First-principles data

r2SCAN gives ordered ReS0.5Se0.75Te0.75 (P3m1, no. 156) a D(E) averaged from about 0.4 eV below to about 0.4 eV above E_F of 0.775 states/eV per atom.
rSCAN predicts that ordered WReSe0.5Te3.5 (Pm, no. 6) has a D(E) averaged from about 0.4 eV below to about 0.4 eV above E_F of 0.366 states/eV per atom.
PBE gives the calcium magnesium iron oxide CaMgFe4O8 (R3m, no. 160) a D(E) averaged from about 0.4 eV below to about 0.4 eV above E_F of 0.457 states/eV per atom, a DOS spin polarization near E_F of -19.02 % and a maximum local spin moment of 3.483 μB.
TPSS gives ZrTa5CN5 (P3m1, no. 156) a D(E) averaged from about 0.4 eV below to about 0.4 eV above E_F of 0.252 states/eV per atom.
PBEsol gives the lithium manganese oxide LiMn4O8 (R-3m, no. 166) (under uniaxial strain of -1% in the [0001] direction) (remark: doubtful) a D(E) averaged from about 0.4 eV below to about 0.4 eV above E_F of 0.311 states/eV per atom and a DOS spin polarization near E_F of -98.74 %.
LDA gives the potassium tungsten oxide K3W4O12 (Im-3m, no. 229) (pressure: 8 GPa) a D(E) averaged from about 0.4 eV below to about 0.4 eV above E_F of 0.163 states/eV per atom.
LDA predicts that Zr3WGe3Si5 (P2, no. 3) (+4.5% shear deformation between [010] and [100]) has a D(E) averaged from about 0.4 eV below to about 0.4 eV above E_F of 0.292 states/eV per atom.
PBE predicts that ZrMo5N6 (C2/m) has a D(E) averaged from about 0.4 eV below to about 0.4 eV above E_F of 0.391 states/eV per atom.
PBEsol predicts that Hf3TiNb2N6 (C2/m) (-1.5% uniaxial strain along [001]) has a D(E) averaged from about 0.4 eV below to about 0.4 eV above E_F of 0.357 states/eV per atom.
PBEsol predicts that the manganese boride MnB2 (P6/mmm, no. 191) (-1.5% biaxial strain parallel to (0001)) has a D(E) averaged from about 0.4 eV below to about 0.4 eV above E_F of 0.272 states/eV per atom, a maximum local spin moment of 2.068 μB, a strain energy of 6.736 meV atom⁻¹ and a mean biaxial stress (tension positive) of -9.478 GPa. Measurements on unstrained MnB2 (P6/mmm) find an ordered moment of 2.6 μB (for Mn, 77 K).
PBEsol gives the platinum palladium silicide Pt5Pd3Si8 (Pm, no. 6) (+2% strain along [001], no Poisson relaxation) a D(E) averaged from about 0.4 eV below to about 0.4 eV above E_F of 0.270 states/eV per atom, a strain energy of 4.936 meV atom⁻¹ and an applied uniaxial stress (σ > 0 for tension) of 5.180 GPa.
PBEsol predicts that spinel CoFe2O4 (Fd-3m) has a D(E) averaged from about 0.4 eV below to about 0.4 eV above E_F of 0.876 states/eV per atom, a DOS spin polarization near E_F of -17.54 % and a maximum local spin moment of 2.915 μB.
PBE predicts that Ba2CuB2O6 (R-3m, no. 166) (pressure: 12 GPa) has a D(E) averaged from about 0.4 eV below to about 0.4 eV above E_F of 0.208 states/eV per atom, a DOS spin polarization near E_F of -81.86 % and a maximum local spin moment of 0.664 μB.
PBE predicts that the tungsten molybdenum nitride W2MoN3 (R32, no. 155) (R32 atomic arrangement with 42% mixed pairs) has a D(E) averaged from about 0.4 eV below to about 0.4 eV above E_F of 0.532 states/eV per atom.
r2SCAN+D3(BJ) predicts that ordered NbWS2.5Te0.5Se (Pm, no. 6) (+2.25% shear deformation between [010] and [100]) has a D(E) averaged from about 0.4 eV below to about 0.4 eV above E_F of 0.315 states/eV per atom, a strain energy of 2.177 meV atom⁻¹ and a σ_shear of 1.480 GPa.
r2SCAN predicts that Mn2FeTe3 (R32) has a D(E) averaged from about 0.4 eV below to about 0.4 eV above E_F of 0.726 states/eV per atom, a DOS spin polarization near E_F of -27.45 % and a maximum local spin moment of 4.039 μB.
r2SCAN+rVV10 predicts that the La-Ir compound LaIr3 (R-3m, no. 166) has a D(E) averaged from about 0.4 eV below to about 0.4 eV above E_F of 0.823 states/eV per atom.
PBEsol predicts that Sb4P3I3 (Pm, no. 6) (pressure: 2 GPa) has a D(E) averaged from about 0.4 eV below to about 0.4 eV above E_F of 0.258 states/eV per atom.
PBE predicts that the Ag-Zr compound AgZr2 (Fd-3m, no. 227) has a D(E) averaged from about 0.4 eV below to about 0.4 eV above E_F of 1.330 states/eV per atom and a relative energy vs. the Cmmm polymorph of -7.32 meV atom⁻¹.
LDA predicts that Ge2SbGaTe5 (P3m1, no. 156) (P3m1 atomic arrangement with 20% mixed pairs) has a D(E) averaged from about 0.4 eV below to about 0.4 eV above E_F of 0.330 states/eV per atom.
LDA predicts that Zn3Al2Ge3N8 (Cmm2, no. 35) (+1.5% biaxial strain parallel to (001)) has a D(E) averaged from about 0.4 eV below to about 0.4 eV above E_F of 0.022 states/eV per atom.
AM05 gives the Mn-Fe-Pt-Ni compound MnFe2Pt3Ni6 (Pmm2, no. 25) a D(E) averaged from about 0.4 eV below to about 0.4 eV above E_F of 0.842 states/eV per atom, a DOS spin polarization near E_F of -34.11 % and a maximum local spin moment of 3.405 μB.
SCAN predicts that the Ti-Al compound TiAl (Pmmm, no. 47) (Pmmm-ordered) has a D(E) averaged from about 0.4 eV below to about 0.4 eV above E_F of 0.908 states/eV per atom.
PBE+D3(BJ) predicts that Pt4SSe4Te3 (Pm) (+1.2% shear strain between [010] and [001]) (remark: doubtful) has a D(E) averaged from about 0.4 eV below to about 0.4 eV above E_F of 0.311 states/eV per atom.
PBEsol gives ordered In0.5Ga0.5Se0.5Te0.5 (P4/mbm, no. 127) a D(E) averaged from about 0.4 eV below to about 0.4 eV above E_F of 0.074 states/eV per atom.
PBEsol predicts that the tungsten zirconium oxide WZrO4 (P4/mmm, no. 123) has a D(E) averaged from about 0.4 eV below to about 0.4 eV above E_F of 0.559 states/eV per atom.
PBEsol predicts that the titanium nitride Ti8N5 (P-4m2, no. 115) (+0.75% biaxial strain parallel to (100)) has a D(E) averaged from about 0.4 eV below to about 0.4 eV above E_F of 0.551 states/eV per atom, a strain energy of 1.351 meV atom⁻¹ and a mean biaxial stress (tension positive) of 2.762 GPa.
PBE predicts that the Ta-Mo-Co-Ni compound Ta2Mo2Co11Ni (Amm2, no. 38) ((001) plane strained biaxially by -2.25%, remaining dimensions unchanged) has a D(E) averaged from about 0.4 eV below to about 0.4 eV above E_F of 0.868 states/eV per atom, a DOS spin polarization near E_F of -2.10 % and a maximum local spin moment of 0.128 μB.
PBE gives the hafnium zirconium titanium nitride HfZr2Ti3N6 (P3m1, no. 156) a D(E) averaged from about 0.4 eV below to about 0.4 eV above E_F of 0.383 states/eV per atom.
r2SCAN gives the iridium cobalt nickel silicide Ir2CoNi5Si8 (Pm, no. 6) ((001) plane strained biaxially by +4.5%, remaining dimensions unchanged) a D(E) averaged from about 0.4 eV below to about 0.4 eV above E_F of 0.328 states/eV per atom.
PBEsol predicts that the Ni-Cu-In compound NiCuIn (P3m1, no. 156) has a D(E) averaged from about 0.4 eV below to about 0.4 eV above E_F of 0.505 states/eV per atom.
PBE gives the tungsten niobium oxide W3NbO8 (P2/m, no. 10) a D(E) averaged from about 0.4 eV below to about 0.4 eV above E_F of 0.397 states/eV per atom, an isotropic shear modulus μ (Hill approximation) of 135.2 GPa and a Hill-averaged Young's modulus of 347.9 GPa.